crystal & space group & functional & result \\
\hline
MnSeO₃ (manganese selenite) & Pnma & r2SCAN+U & elastic shear modulus 42.8 GPa; elastic modulus 111 GPa; Poisson's ratio σ 0.29; density 4.87 g/cm³; K 87.2 GPa; Ranganathan–Ostoja-Starzewski anisotropy index 0.31 \\
Rb₂BaPa₂S₇ & I4/mmm & r2SCAN+rVV10 & formation enthalpy -1.91 eV per atom \\
erbium stannate pyrochlore & - & r2SCAN meta-GGA & main component Vzz of the EFG tensor at Sn 10.5 ×10²¹ V/m²; Sn quadrupolar asymmetry parameter ηQ 0.00 \\
CaRu2 & Cmcm & r2SCAN meta-GGA & mean atoms-in-molecules (AIM) charge on Ca 1.30 e; mean atoms-in-molecules (AIM) charge on Ru -0.65 e \\